DFT results

compound; space group; case; functional; remark; result
Ti2ZrMoSe8; -; neutral V_Se center (next to 1 Mo and 2 Ti) in a sheet, 24-site supercell, all Δμ = 0 relative to the elemental phases; r2SCAN; -; energy of formation 1.55 eV
ordered PtS0.8SeTe0.2; P3m1; -; r2SCAN0; doubtful: the k-points may have missed a band edge, or a crossing of bands; "calculated largest energy gap near the Fermi level 1.041 eV; calculated electronic gap between occupied and empty levels 1.041 eV"